Within r2SCAN, a neutral Al vacancy (8-fold site) in Hf4Ta2Al3C3 (C2/c) (24-atom cell) is found to have a mean radial displacement of the defect's first coordination shell (positive outward) of -0.065 Å and a maximum host-atom displacement Δr_max of 0.204 Å.
Within PBEsol, CaMg4Pd2 (P42/mnm, tetragonal) is found to have a lowest q = 0 optical phonon frequency ν_opt (minus sign if imaginary) of 55.53 cm^-1.